{"compound": "Hf2Si4CGe5", "space_group": "P3m1", "method": "PBE", "density of electronic states g(E) within roughly 0.4 eV on either side of the Fermi level [states/eV per atom]": 0.558}
{"compound": "CrTi6C4Al", "space_group": "P-6m2", "system": "(0001)-plane biaxial strain: +1%, cell clamped out of plane", "method": "PBE", "density of electronic states g(E) within roughly 0.4 eV on either side of the Fermi level [states/eV per atom]": 0.449, "spin polarization near the Fermi level [%]": 5.35, "maximum local spin moment [Bohr magnetons]": 2.635, "strain energy [meV atom⁻¹]": 2.992, "mean in-plane stress σ_∥ (positive = tensile) [GPa]": 3.990}
{"compound": "Mo3VS8", "space_group": "Imm2", "system": "shear strain of +4.5% between the [100] and [001] directions", "method": "r²SCAN", "density of electronic states g(E) within roughly 0.4 eV on either side of the Fermi level [states/eV per atom]": 0.229}
{"compound": "Al5InN4As2", "space_group": "Cm", "system": "ε_[001] = +1.2%, uniaxial", "method": "RPBE", "density of electronic states g(E) within roughly 0.4 eV on either side of the Fermi level [states/eV per atom]": 0.044}
{"compound": "ZrTi3Nb2N6", "space_group": "P4/mmm", "method": "rev-vdW-DF2", "density of electronic states g(E) within roughly 0.4 eV on either side of the Fermi level [states/eV per atom]": 0.451}
{"compound": "MoAl5", "space_group": "P6_322", "system": "ε_[0001] = +2%, uniaxial", "method": "vdW-DF-C09", "density of electronic states g(E) within roughly 0.4 eV on either side of the Fermi level [states/eV per atom]": 0.206}
{"compound": "ordered CaMg1.75Zn0.25", "space_group": "Amm2", "method": "PBEsol", "density of electronic states g(E) within roughly 0.4 eV on either side of the Fermi level [states/eV per atom]": 0.660}
{"compound": "Y2Sc5N7", "space_group": "Immm", "system": "shear strain of +4.5% between the [010] and [001] directions", "method": "PBEsol", "density of electronic states g(E) within roughly 0.4 eV on either side of the Fermi level [states/eV per atom]": 0.044, "strain energy [meV atom⁻¹]": 11.19, "shearing stress (τ) [GPa]": 6.570}
{"compound": "FePtNi2", "space_group": "Pmm2", "system": "ε_[100] = -0.75%, uniaxial", "method": "LAK", "density of electronic states g(E) within roughly 0.4 eV on either side of the Fermi level [states/eV per atom]": 0.524, "spin polarization near the Fermi level [%]": -51.88, "maximum local spin moment [Bohr magnetons]": 3.425}
{"compound": "Hf2NbCr2C5", "space_group": "R3m", "system": "alternating spin-up and spin-down (10-10) planes", "method": "PBEsol", "density of electronic states g(E) within roughly 0.4 eV on either side of the Fermi level [states/eV per atom]": 0.436, "maximum local spin moment [Bohr magnetons]": 1.379}
{"compound": "CuMnSb", "space_group": "I-4m2", "system": "+2% uniaxial strain along [001]", "expt.": "unstrained CuMnSb (cubic, F-43m): ordered moment = 3.9 μB (for Mn, 4.2 K)", "method": "PBE", "density of electronic states g(E) within roughly 0.4 eV on either side of the Fermi level [states/eV per atom]": 0.393, "maximum local spin moment [Bohr magnetons]": 3.749}
{"compound": "VWO5", "space_group": "Pmma", "method": "PBE", "remark": "doubtful", "density of electronic states g(E) within roughly 0.4 eV on either side of the Fermi level [states/eV per atom]": 0.313, "spin polarization near the Fermi level [%]": 69.98}
{"compound": "PtNi2GeSi2", "space_group": "Pmm2", "system": "under an applied pressure of 4 GPa", "method": "r²SCAN", "density of electronic states g(E) within roughly 0.4 eV on either side of the Fermi level [states/eV per atom]": 0.244}
{"compound": "Ga3B3N5As", "space_group": "P3m1", "system": "-0.8% biaxial strain in the (0001) plane", "method": "r²SCAN+D4", "remark": "doubtful", "density of electronic states g(E) within roughly 0.4 eV on either side of the Fermi level [states/eV per atom]": 0.106}
{"compound": "LiFe6SnGe3", "space_group": "R3m", "system": "biaxial ε_∥ = -0.8%, (0001) plane", "method": "MS2", "density of electronic states g(E) within roughly 0.4 eV on either side of the Fermi level [states/eV per atom]": 0.498, "spin polarization near the Fermi level [%]": -49.90, "maximum local spin moment [Bohr magnetons]": 1.661}
{"compound": "W3ReO12", "space_group": "Cm", "system": "at 5 GPa", "method": "PBEsol", "density of electronic states g(E) within roughly 0.4 eV on either side of the Fermi level [states/eV per atom]": 0.116}